Computed values

CuMg14FeO16 [Pmmm] was studied in r2SCAN+U, where its μ_0M_s equals 0.14 T and its P(E$_{F}$) equals 20 %.
C12H22CoN4O6 [P-1] was studied in r2SCAN+rVV10, where its μ_0M_s equals 0.093 T.
Sc4MnZn3 [P4/mmm] was studied in r2SCAN, where its μ_0M_s equals 0.22 T and its P(E$_{F}$) equals -27 %.
Within r2SCAN, Nb4FeGe3 [I4/mcm] is found to have a μ_0M_s of 0.26 T and a P(E$_{F}$) of -23 %.
BiSnTi$_{6}$ [No. 200] was studied in r2SCAN, where its μ_0M_s equals 0.48 T and its P(E$_{F}$) equals -40 %.
Within r2SCAN+rVV10, Tl4AgNp3S8 [R-3m] is found to have a μ_0M_s of 0.28 T.
InAgSc [No. 194] was studied in r2SCAN, where its μ_0M_s equals 0.075 T and its P(E$_{F}$) equals 41 %.
Within r2SCAN+U, PaNiSr$_{2}$O$_{6}$ [No. 12] is found to have a μ_0M_s of 0.086 T.